Computed values

DFT (LDA) gives Pb₂HgO₂Cl₂ in C2/m, monoclinic (+2.4% biaxial strain in the (010) plane) a cell volume per atom of 21.0 Å3/atom.